Computed values

With r2SCAN+U, we obtain for Co$_{2}$TeO$_{3}$ (C2/c) a valence-band hole effective mass at an angle of 4° to c of 0.39 mₑ, an effective mass of holes in the b direction of 6.1 mₑ and a hole effective mass at 4° from the normal to the bc plane of 11 mₑ.
Calculations on Na2SbO(OH)5 (P-1) with DFT-r2SCAN yield a hole effective mass at 25° from the normal to the bc plane of 10 mₑ and an effective mass of holes at an angle of 16° to [110] of 14 mₑ.